{"compound": "amorphous phase of In-Ga-Zn-O with 3:2:1 cation stoichiometry", "system": "In atom (with a share of the trapped electrons; neighbours O at 2.21, 2.29, 2.35, 2.39 and 2.44 Å; nearest metal In at 3.02 Å; 3.25 Å from the defect) at an O vacancy holding one H (charge -1; as H on metal; the missing O was bonded to 2 In, 1 Ga and 1 Zn; nearest metals Zn at 1.8 Å, Ga at 2.0 Å, In at 2.2 Å, In at 2.6 Å and In at 3.3 Å)", "method": "HSE06 on r²SCAN geometries", "remark": "such values missed their lab check, which had only other elements; a learned potential made the glass; it may ionize in a larger cell; metals trap two of the electrons, and in HSE06 such forms are almost never as stable as charge +1; includes a lasting rearrangement of the glass", "quadrupole coupling C_Q of ¹¹⁵In [MHz]": -258, "field-gradient asymmetry η": 0.77}
{"compound": "amorphous oxide of In and Ga in the atomic ratio 1:2", "system": "In atom (bonded to 5 O at 2.03 to 2.31 Å), pristine structure from quench run 8", "method": "DFT-r2SCAN", "remark": "such values missed their lab check, which had only other elements; a learned potential made the glass; the sign means little, as η is near 1", "quadrupole coupling C_Q of ¹¹⁵In [MHz]": -185, "field-gradient asymmetry η": 0.98}
{"compound": "amorphous In-Ga oxide (In:Ga = 2:1)", "system": "In atom (bonded to 6 O; 3.19 Å from the defect) at an O vacancy holding two H (charge +2; as one H on metal and a hydroxyl; the missing O was bonded to 1 In and 2 Ga; nearest metals Ga at 2.0 Å, Ga at 2.1 Å, In at 2.4 Å, In at 3.0 Å and Ga at 3.7 Å)", "method": "LAK on r²SCAN geometries", "remark": "such values missed their lab check, which had only other elements; a learned potential made the glass; the sign means little, as η is near 1", "quadrupole coupling C_Q of ¹¹⁵In [MHz]": 261}
{"compound": "a-In2O3", "system": "In atom (bonded to 4 O; to 5 O without the defect; 2.31 Å from the defect) at an O vacancy with one H 2.6 Å away (charge -1; as H on metal; the missing O was bonded to 4 In; the metals nearest to the vacant site are In at 1.8 Å, In at 2.1 Å, In at 2.3 Å, In at 3.0 Å and In at 3.9 Å)", "method": "HSE06 on r²SCAN geometries", "remark": "such values missed their lab check, which had only other elements; a learned potential made the glass; it may ionize in a larger cell; metals trap two of the electrons, and in HSE06 such forms are almost never as stable as charge +1", "quadrupole coupling C_Q of ¹¹⁵In [MHz]": -160}
{"compound": "amorphous oxide of In and Zn in the atomic ratio 1:2", "system": "In atom (bonded to 5 O; 3.31 Å from the defect) at interstitial H (charge -1; as a hydroxyl; nearest metals In at 2.5 Å, In at 2.6 Å, In at 2.8 Å, In at 2.9 Å and In at 3.3 Å)", "method": "DFT-r2SCAN", "remark": "such values missed their lab check, which had only other elements; a learned potential made the glass; metals trap two of the electrons, and in HSE06 such forms are almost never as stable as charge +1; includes a lasting rearrangement of the glass", "quadrupole coupling C_Q of ¹¹⁵In [MHz]": 302, "field-gradient asymmetry η": 0.47}
{"compound": "amorphous phase of In-Ga-Zn-O with 2:3:1 cation stoichiometry", "system": "In atom (bonded to 5 O; 3.59 Å from the defect) at interstitial H (charge -1; as H on metal; nearest metals Zn at 1.7 Å, Zn at 2.0 Å, In at 2.4 Å, In at 2.8 Å and Ga at 3.6 Å)", "method": "DFT-r2SCAN", "remark": "such values missed their lab check, which had only other elements; a learned potential made the glass; usually not the lowest form at this charge; includes a lasting rearrangement of the glass", "quadrupole coupling C_Q of ¹¹⁵In [MHz]": 200, "field-gradient asymmetry η": 0.78}
{"compound": "amorphous phase of In-Ga-Zn-O with 4:1:1 cation stoichiometry", "system": "In atom (bonded to 6 O; 3.07 Å from the defect) at an O vacancy (charge +2; the missing O was bonded to 4 In; nearest metals In at 2.2 Å, In at 2.5 Å, In at 2.5 Å, In at 2.6 Å and In at 3.1 Å)", "method": "DFT-r2SCAN", "remark": "such values missed their lab check, which had only other elements; a learned potential made the glass", "quadrupole coupling C_Q of ¹¹⁵In [MHz]": -154, "field-gradient asymmetry η": 0.65}
{"compound": "amorphous phase of In-Ga-Zn-O with 2:1:1 cation stoichiometry", "system": "In atom (with a share of the trapped electrons; neighbours O at 2.15 and 2.55 Å; H at 2.34 Å; nearest metal Zn at 2.95 Å; 2.34 Å from the defect) at an O vacancy with one H 3.7 Å away (charge -1; as H on metal; the missing O was bonded to 1 In, 1 Ga and 1 Zn; the metals nearest to the vacant site are In at 2.2 Å, In at 2.6 Å, Ga at 3.3 Å, Zn at 3.6 Å and Ga at 3.8 Å)", "method": "HSE06 on r²SCAN geometries", "remark": "such values missed their lab check, which had only other elements; a learned potential made the glass; it may ionize in a larger cell; metals trap two of the electrons, and in HSE06 such forms are almost never as stable as charge +1; includes a lasting rearrangement of the glass", "quadrupole coupling C_Q of ¹¹⁵In [MHz]": -391, "field-gradient asymmetry η": 0.08}
{"compound": "amorphous In-Zn oxide (In:Zn = 2:1)", "system": "In atom (bonded to 6 O; 3.66 Å from the defect) at interstitial H (charge -1; as a hydroxyl; nearest metals Zn at 2.5 Å, In at 2.5 Å, Zn at 2.5 Å, In at 2.9 Å and Zn at 3.1 Å)", "method": "LAK on r²SCAN geometries", "remark": "such values missed their lab check, which had only other elements; a learned potential made the glass; it may ionize in a larger cell; metals trap two of the electrons, and in HSE06 such forms are almost never as stable as charge +1", "quadrupole coupling C_Q of ¹¹⁵In [MHz]": 180}
{"compound": "amorphous phase of In-Ga-Zn-O with 1:4:1 cation stoichiometry", "system": "In atom (with a share of the trapped electrons; neighbours O at 2.16, 2.21 and 2.30 Å; nearest metal Ga at 2.99 Å; 3.71 Å from the defect) at interstitial H (charge -1; as a hydroxyl; nearest metals Ga at 2.4 Å, Ga at 2.7 Å, In at 2.8 Å, In at 3.0 Å and Ga at 3.1 Å)", "method": "DFT-r2SCAN", "remark": "such values missed their lab check, which had only other elements; a learned potential made the glass; metals trap two of the electrons, and in HSE06 such forms are almost never as stable as charge +1", "quadrupole coupling C_Q of ¹¹⁵In [MHz]": -364, "field-gradient asymmetry η": 0.66}
{"compound": "amorphous oxide of In and Zn in the atomic ratio 1:1", "system": "In atom (bonded to 4 O; to 5 O without the defect; 2.17 Å from the defect) at an O vacancy (charge +2; the missing O was bonded to 1 In and 2 Zn; nearest metals Zn at 2.0 Å, Zn at 2.1 Å, In at 2.2 Å, Zn at 3.4 Å and Zn at 3.6 Å)", "method": "LAK on r²SCAN geometries", "remark": "such values missed their lab check, which had only other elements; a learned potential made the glass", "quadrupole coupling C_Q of ¹¹⁵In [MHz]": 287}
{"compound": "amorphous oxide of In and Zn in the atomic ratio 5:1", "system": "In atom (bonded to 5 O at 2.08 to 2.34 Å), pristine structure from quench run 6", "method": "DFT-r2SCAN", "remark": "such values missed their lab check, which had only other elements; a learned potential made the glass", "quadrupole coupling C_Q of ¹¹⁵In [MHz]": 145, "field-gradient asymmetry η": 0.33}
{"compound": "amorphous phase of In-Ga-Zn-O with 2:1:2 cation stoichiometry", "system": "In atom (bonded to 6 O; 3.21 Å from the defect) at an O vacancy holding two H (charge +2; as one H on metal and a hydroxyl; the missing O was bonded to 2 In and 1 Zn; nearest metals In at 1.8 Å, Zn at 2.5 Å, Zn at 2.7 Å, In at 2.8 Å and Zn at 3.2 Å)", "method": "LAK on r²SCAN geometries", "remark": "such values missed their lab check, which had only other elements; a learned potential made the glass; the structure isn't a minimum in HSE06; includes a lasting rearrangement of the glass; the sign means little, as η is near 1", "quadrupole coupling C_Q of ¹¹⁵In [MHz]": -123}
{"compound": "amorphous oxide of In and Ga in the atomic ratio 1:1", "system": "In atom (bonded to 6 O and 1 H; to 6 O without the defect; 2.30 Å from the defect) at interstitial H (charge -1; as H on metal; nearest metals Ga at 1.8 Å, In at 2.1 Å, In at 2.3 Å, In at 3.0 Å and Ga at 3.3 Å)", "method": "DFT-r2SCAN", "remark": "such values missed their lab check, which had only other elements; a learned potential made the glass; usually not the lowest form at this charge", "quadrupole coupling C_Q of ¹¹⁵In [MHz]": -193, "field-gradient asymmetry η": 0.33}
{"compound": "amorphous phase of In-Ga-Zn-O with 3:1:1 cation stoichiometry", "system": "In atom (with a share of the trapped electrons; neighbours O at 2.12, 2.13, 2.27 and 2.38 Å; nearest metal Ga at 2.76 Å; 1.62 Å from the defect) at an O vacancy (charge 0; the missing O was bonded to 2 In and 1 Ga; nearest metals In at 1.6 Å, Ga at 1.7 Å, In at 2.2 Å, In at 3.1 Å and Zn at 3.5 Å)", "method": "HSE06 on r²SCAN geometries", "remark": "such values missed their lab check, which had only other elements; a learned potential made the glass; the sign means little, as η is near 1", "quadrupole coupling C_Q of ¹¹⁵In [MHz]": 324, "field-gradient asymmetry η": 0.99}
{"compound": "amorphous oxide of In and Ga in the atomic ratio 3:1", "system": "In atom (bonded to 5 O; 3.84 Å from the defect) at an O vacancy (charge +2; the missing O was bonded to 2 In and 2 Ga; nearest metals Ga at 2.0 Å, Ga at 2.1 Å, In at 2.6 Å, In at 2.7 Å and In at 3.6 Å)", "method": "HSE06 on r²SCAN geometries", "remark": "such values missed their lab check, which had only other elements; a learned potential made the glass", "quadrupole coupling C_Q of ¹¹⁵In [MHz]": 212}
{"compound": "amorphous In-Ga oxide (In:Ga = 1:5)", "system": "In atom (bonded to 5 O; 3.68 Å from the defect) at an O vacancy holding one H (charge -1; as H on metal; the missing O was bonded to 3 Ga; nearest metals Ga at 1.8 Å, Ga at 1.8 Å, Ga at 2.0 Å, Ga at 3.3 Å and Ga at 3.6 Å)", "method": "HSE06 on r²SCAN geometries", "remark": "such values missed their lab check, which had only other elements; a learned potential made the glass; metals trap two of the electrons, and in HSE06 such forms are almost never as stable as charge +1", "quadrupole coupling C_Q of ¹¹⁵In [MHz]": -290}
{"compound": "a-InGaZnO4 (cooling rate 270 K/ps)", "system": "In atom (bonded to 5 O; 2.60 Å from the defect) at interstitial H (charge +1; as a hydroxyl; nearest metals Zn at 2.6 Å, In at 2.6 Å, In at 2.7 Å, Zn at 2.9 Å and Ga at 3.2 Å)", "method": "LAK on r²SCAN geometries", "remark": "such values missed their lab check, which had only other elements; a learned potential made the glass; includes a lasting rearrangement of the glass; the sign means little, as η is near 1", "quadrupole coupling C_Q of ¹¹⁵In [MHz]": 109}
{"compound": "amorphous phase of In-Ga-Zn-O with 2:1:3 cation stoichiometry", "system": "In atom (with a share of the trapped electrons; neighbours O at 2.09, 2.14, 2.16 and 2.54 Å; nearest metal Zn at 2.52 Å; 1.72 Å from the defect) at an O vacancy (charge 0; the missing O was bonded to 3 In and 1 Zn; nearest metals In at 1.7 Å, Zn at 1.9 Å, In at 2.5 Å, In at 2.6 Å and In at 3.2 Å)", "method": "HSE06 on r²SCAN geometries", "remark": "such values missed their lab check, which had only other elements; a learned potential made the glass; includes a lasting rearrangement of the glass", "quadrupole coupling C_Q of ¹¹⁵In [MHz]": 414, "field-gradient asymmetry η": 0.51}
{"compound": "amorphous oxide of In and Zn in the atomic ratio 1:3", "system": "In atom (bonded to 5 O; 3.51 Å from the defect) at an O vacancy (charge 0; the missing O was bonded to 4 Zn; nearest metals Zn at 1.2 Å, Zn at 1.5 Å, Zn at 2.6 Å, Zn at 3.0 Å and Zn at 3.0 Å)", "method": "DFT-r2SCAN", "remark": "such values missed their lab check, which had only other elements; a learned potential made the glass; it may ionize in a larger cell; includes a lasting rearrangement of the glass", "quadrupole coupling C_Q of ¹¹⁵In [MHz]": -102, "field-gradient asymmetry η": 0.48}
{"compound": "amorphous oxide of In and Zn in the atomic ratio 1:5", "system": "In atom (bonded to 5 O; to 4 O without the defect; 3.64 Å from the defect) at an O vacancy holding two H (charge +2; as one H on metal and a hydroxyl; the missing O was bonded to 2 In and 2 Zn; nearest metals Zn at 1.8 Å, In at 2.4 Å, In at 2.4 Å, Zn at 2.8 Å and Zn at 3.6 Å)", "method": "LAK on r²SCAN geometries", "remark": "such values missed their lab check, which had only other elements; a learned potential made the glass", "quadrupole coupling C_Q of ¹¹⁵In [MHz]": -231}
{"compound": "amorphous phase of In-Ga-Zn-O with 1:3:6 cation stoichiometry", "system": "In atom (bonded to 6 O at 2.08 to 2.41 Å), pristine structure from quench run 6", "method": "DFT-r2SCAN", "remark": "such values missed their lab check, which had only other elements; a learned potential made the glass", "quadrupole coupling C_Q of ¹¹⁵In [MHz]": -125, "field-gradient asymmetry η": 0.86}
{"compound": "amorphous phase of In-Ga-Zn-O with 10:1:1 cation stoichiometry", "system": "In atom (bonded to 5 O at 2.06 to 2.31 Å), pristine structure from quench run 7", "method": "HSE06 on r²SCAN geometries", "remark": "such values missed their lab check, which had only other elements; a learned potential made the glass; the sign means little, as η is near 1", "quadrupole coupling C_Q of ¹¹⁵In [MHz]": 140}
{"compound": "amorphous phase of In-Ga-Zn-O with 1:2:1 cation stoichiometry", "system": "In atom (with a share of the trapped electrons; neighbours O at 2.15, 2.17, 2.25 and 2.30 Å; nearest metal Ga at 2.76 Å; 2.13 Å from the defect) at an O vacancy with one H 3.9 Å away (charge -1; as H on metal; the missing O was bonded to 2 Ga and 1 Zn; the metals nearest to the vacant site are Ga at 1.3 Å, Ga at 2.1 Å, In at 2.1 Å, Ga at 3.3 Å and Ga at 3.4 Å)", "method": "HSE06 on r²SCAN geometries", "remark": "such values missed their lab check, which had only other elements; a learned potential made the glass; metals trap two of the electrons, and in HSE06 such forms are almost never as stable as charge +1", "quadrupole coupling C_Q of ¹¹⁵In [MHz]": 407, "field-gradient asymmetry η": 0.82}